DFT results

Q: What does GGA-PBE give for SnGe4Si (P3m1) (-1.5% biaxial strain in the (11-20) plane)?
A: The lattice parameter a is 4.108 angstrom, the unit-cell parameter c is 10.01 angstrom, the volumetric mass density is 4.905 g/cm³, the average nearest-neighbor distance ⟨d_NN⟩ is 2.470 angstrom, the minimum first-shell coordination distance d_min of Ge is 2.393 angstrom and the maximum distance from Ge to its first-shell neighbors is 2.648 angstrom.

Q: What does MEAM (force field) give for Al7Ni (I4/mmm, No. 139) (under biaxial strain of +3.6% in the (001) plane)?
A: The lowest q = 0 optical phonon frequency ν_opt (minus sign if imaginary) is 118.8 cm-1.

Task: estimate the rSCAN result for ScVSi2 (Pmn21) (-1% biaxial strain in the (001) plane).
Answer: calculated energy band gap 0.00 eV

Task: estimate the PBE+D3(BJ) result for beta-NaS (at a pressure of 6 GPa).
Answer: relative permittivity ε_r (electronic contribution, averaged over directions) 4.576 and isotropically averaged refractive index n(λ → ∞) 2.139

Task: estimate the DFT-LDA result for O6Pb2RuTi (I4/m, No. 87).
Answer: calculated energy band gap 0.00 eV

Task: estimate the MACE-MPA-0 (machine-learned potential) result for HfMgO3 (I4/mcm, No. 140).
Answer: ΔH_f -3.01 eV/atom

Q: What does r²SCAN give for AlGa2Sb3 (P3m1, No. 156)?
A: The cell volume per atom is 29.1 Å³/atom.

Task: estimate the PBE+D3(BJ) result for ordered In0.25Ga0.75Se0.5S0.5 (P3m1, No. 156) (uniaxially strained by -3% along [1-100]).
Answer: E_strained − E_unstrained 5.739 meV/atom and uniaxial stress (tension positive) -2.540 GPa

Q: What does PBE+U give for LiO7ScV2 (C2, No. 5)?
A: The magnetic moment per atom is 0.00 μB/atom.

Task: estimate the GGA-PBEsol result for MgCdTe2 (P3m1) (at 2 GPa).
Answer: static dielectric constant 9.0

Q: What does GGA-PBEsol give for In2PAs (P-4m2) (+1.5% shear strain between [110] and [001])?
A: The E_strained − E_unstrained is 0.704 meV/atom and the shear stress is 0.555 GPa.

Task: estimate the SevenNet-l3i5 (machine-learned potential) result for Na3Nb2O9Ta (P-3m1, No. 164) (under biaxial strain of +1% in the (0001) plane).
Answer: cell volume per atom 12.9 Å³/atom

Task: estimate the vdW-DF-cx result for BiSbI6 (R3).
Answer: calculated minimum direct band gap 2.174 eV

Task: estimate the GGA-PBE result for ordered Cd0.5Zn0.5Ga2O4 (C2/m, No. 12) (under biaxial strain of -1% in the (001) plane).
Answer: lattice parameter a 10.31 angstrom, b lattice parameter 6.089 angstrom, unit-cell parameter c 6.007 angstrom, volumetric mass density 6.189 g/cm³, average nearest-neighbor distance ⟨d_NN⟩ 1.953 angstrom and minimum first-shell coordination distance d_min of Zn 2.091 angstrom

Q: What does LDA+U give for a two-dimensional structure of NiO?
A: The density of states N(E) averaged over approximately E_F ± 0.4 eV is 0.481 states/eV per atom, the spin polarisation near the Fermi level is -45.96 % and the largest on-site spin moment is 1.163 μB.

Task: estimate the rev-vdW-DF2 result for FeSe (P4/nmm, No. 129) (uniaxially strained by +3% along [110]) (remark: doubtful; without LO-TO splitting).
Answer: maximum zone-center phonon frequency (no LO-TO splitting) 335 cm-1